Computed values

Calculations on face-centered cubic Al (-3.6% uniaxial strain parallel to [111]) with HSE06 (remark: doubtful) yield an E(ε) − E(0) of 7.759 meV atom⁻¹.

Calculations on RbBeCl3 [Cmc21] (+1.6% uniaxial strain parallel to [001]) with HSE06+BSE yield a RI at 589 nm (incl. excitons) of 1.753.

Calculations on ScTaO4 [I-4m2] with SCAN+rVV10 yield an orientationally averaged effective hole mass (harmonic average) of 1.815 m0.

Calculations on Cu3AsTe4 [P-43m] (at a pressure of 0.5 GPa) with r2SCAN yield a calculated bandgap of 0.00 eV.